Simulation summary

transition state in the aqueous oxidation of the Ge-Ge bond of GeH3-GeH3 (a cluster model of germanium) by peracetic acid with HF, 3 further explicit waters, etchant at 1 mol/L, its parts already together, one-step oxidation; at this point: 2 Ge-O bonds form, Ge-Ge breaks, O-O breaks and H transfer; B3LYP-D4/C-PCM; Ge–Ge(leaving group) distance 2.598 Å; imaginary-mode frequency νi (magnitude) 536 cm-1; Ge···O distance for the bond being formed 2.372 Å; angle between the incoming and leaving groups at the reaction center 58 deg
second transition state in the aqueous oxidation of the Ge-Ge bond of Ge(OGeH3)2(GeH3)-GeH3 (a cluster model of germanium under its native oxide) by HO2⁻, 3 further explicit waters, etchant at 1 mol/L, multistep oxidation; at this point: Ge-O forms, Ge-Ge breaks and O-O breaks; B3LYP-D4/C-PCM; Ge–Ge(leaving group) distance 2.630 Å; imaginary-mode frequency νi (magnitude) 492 cm-1
the first transition state in the aqueous cleavage of the Ge-Ge bond of GeH2(GeH3)-GeH3 (a cluster model of germanium) by OH⁻, 4 further explicit waters, etchant at 1 mol/L, direct path with no adduct; at this point: Ge-O forms and Ge-Ge breaks; B3LYP-D4/C-PCM; Ge–Ge(leaving group) distance 2.576 Å; imaginary-mode frequency νi (magnitude) 81 cm-1; Ge···O distance for the bond being formed 2.271 Å; angle between the incoming and leaving groups at the reaction center 175 deg
the third transition state in the aqueous cleavage of the Ge-Ge bond of Ge(OH)3-GeH3 (a cluster model of germanium) by water (helped by NH3), 3 further explicit waters, etchant at 1 mol/L, associative path; at this point: H transfer; B3LYP-D4/C-PCM; Ge–Ge(leaving group) distance 4.131 Å; imaginary-mode frequency νi (magnitude) 1304 cm-1
first intermediate in the aqueous cleavage of the Ge-Ge bond of Ge(OH)-Ge at a corner of a ten-atom cage cut from germanium and capped with H, as on a (111) face (a cluster model of germanium) by HF, 3 further explicit waters, etchant at 1 mol/L, associative path; at this point: adduct; B3LYP-D4/C-PCM; Ge–Ge(leaving group) distance 2.529 Å; length of the new Ge-F bond 2.121 Å; angle of the new bond relative to the bond to the leaving group 164 deg
intermediate in the aqueous oxidation of the Ge-Ge bond of GeH(OH)2-GeH3 (a cluster model of germanium) by H2O2 with HCl, 3 further explicit waters, etchant at 1 mol/L, its parts already together, multistep oxidation; at this point: adduct; B3LYP-D4/C-PCM; Ge–Ge(leaving group) distance 2.441 Å
second intermediate in the aqueous cleavage of the Ge-Ge bond of Ge(GeH3)(OH)2-GeH3 (a cluster model of germanium) by HF, 6 further explicit waters, etchant at 1 mol/L, associative path; at this point: with the bond broken and a new group on the center; B3LYP-D4/C-PCM; Ge–Ge(leaving group) distance 4.195 Å; length of the new Ge-F bond 1.797 Å; angle of the new bond relative to the bond to the leaving group 147 deg